GGA-PBEsol run on AsLa₂N (P4/mmm) finished: energy of mixing ΔE_mix (reference states: LaN and LaAs, both in space group Fm3̄m) = 378.8 meV/atom
LAK run on AsLa₄N₃ (Pm3̄m) (remark: doubtful: it includes the strain energy of another functional's geometry) finished: energy of mixing ΔE_mix (reference states: LaN and LaAs, both in space group Fm3̄m) = 344.5 meV/atom